{"formula": "beta-niobium hemicarbide", "case": "-2% [11-20] uniaxial strain", "xc": "r2SCAN", "density of states within about 0.2 eV of the Fermi level [states/eV per atom]": 0.409, "energy relative to the unstrained cell [meV/atom]": 5.790, "uniaxial stress, positive in tension [GPa]": -6.372}
{"formula": "rhombohedral Pt3Ni4", "sg": "R3", "xc": "AM05", "density of states within about 0.2 eV of the Fermi level [states/eV per atom]": 1.582, "spin polarisation near the Fermi level [%]": -60.37, "largest spin moment on one atom [μB]": 0.715}
{"formula": "Mn2CuSi", "sg": "F-43m", "xc": "OFR2", "remark": "doubtful: the cells may be in different spin or electronic states, so their differences needn't come from the stated change", "density of states within about 0.2 eV of the Fermi level [states/eV per atom]": 0.872, "mean Fermi velocity [10⁵ m/s]": 2.119, "spin polarisation near the Fermi level [%]": 19.83, "largest spin moment on one atom [μB]": 2.605}
{"formula": "HfPdNiAl", "sg": "F-43m", "xc": "LDA", "density of states within about 0.2 eV of the Fermi level [states/eV per atom]": 0.647, "mean Fermi velocity [10⁵ m/s]": 4.174}
{"formula": "Zr2PbC MAX phase", "xc": "r2SCAN", "density of states within about 0.2 eV of the Fermi level [states/eV per atom]": 0.403}
{"formula": "rhombohedral Pt3Cu4", "sg": "R3m", "case": "pressure: 1.5 GPa", "xc": "r2SCAN", "density of states within about 0.2 eV of the Fermi level [states/eV per atom]": 0.458}
{"formula": "monoclinic MgCd2Zn6", "sg": "C2/m", "xc": "r2SCAN+SOC", "density of states within about 0.2 eV of the Fermi level [states/eV per atom]": 0.235}
{"formula": "NaGaBi", "sg": "C2/m", "case": "+1.2% shear strain between [100] and [010]", "xc": "r2SCAN", "density of states within about 0.2 eV of the Fermi level [states/eV per atom]": 0.068, "energy relative to the unstrained cell [meV/atom]": -0.033}
{"formula": "FeCo3Pt3", "sg": "Cm", "case": "on the lattice of FeCo3Ni3", "xc": "HSE06", "density of states within about 0.2 eV of the Fermi level [states/eV per atom]": 0.351, "spin polarisation near the Fermi level [%]": -36.19, "largest spin moment on one atom [μB]": 3.108}
{"formula": "tetragonal HfZr4C4P", "sg": "I4/mmm", "xc": "LAK", "density of states within about 0.2 eV of the Fermi level [states/eV per atom]": 0.172}
{"formula": "tetragonal MnRh2In", "sg": "P4/mmm", "xc": "r2SCAN", "density of states within about 0.2 eV of the Fermi level [states/eV per atom]": 0.396, "mean Fermi velocity [10⁵ m/s]": 4.439, "spin polarisation near the Fermi level [%]": 39.42, "largest spin moment on one atom [μB]": 4.042}
{"formula": "B2 CoFe", "sg": "Pm-3m", "case": "-0.8% [001] uniaxial strain", "measured": "unstrained CoFe (ordered CsCl type, Pm-3m): ordered moment 3.05 μB (for Fe, approximate)", "xc": "HSE06", "density of states within about 0.2 eV of the Fermi level [states/eV per atom]": 0.160, "spin polarisation near the Fermi level [%]": 45.68, "largest spin moment on one atom [μB]": 3.285}
{"formula": "orthorhombic Ta3Cu5", "sg": "Cmmm", "case": "in the unit cell of Ta3Co5", "xc": "PBEsol", "density of states within about 0.2 eV of the Fermi level [states/eV per atom]": 0.746}
{"formula": "trigonal In3Cu2Co2Sb3", "sg": "P3m1", "xc": "HSEsol", "density of states within about 0.2 eV of the Fermi level [states/eV per atom]": 0.318}
{"formula": "orthorhombic CoPt2Ni3", "sg": "Pmmm", "case": "pressure: 4 GPa", "xc": "MS2", "density of states within about 0.2 eV of the Fermi level [states/eV per atom]": 0.783, "spin polarisation near the Fermi level [%]": -46.46, "largest spin moment on one atom [μB]": 1.881}
{"formula": "tetragonal GaSnBi", "sg": "I4mm", "xc": "HSE06", "density of states within about 0.2 eV of the Fermi level [states/eV per atom]": 0.388, "mean Fermi velocity [10⁵ m/s]": 13.25}